Au(111) with 0.9×10¹⁴ F/cm² on its terrace, etch step *Au + *F → AuF(g) (the Au is an adatom, and takes F from the terrace), surface unit cell of 1.16 nm² by r2SCAN+rVV10 (remark: not checked against measurements; a higher saddle may lie on the way) => E_act 0.06 eV, Ea,rev (from the adsorbed products) 0.15 eV, max_(i<j) (Ej − Ei) along the reaction path, including desorption 2.82 eV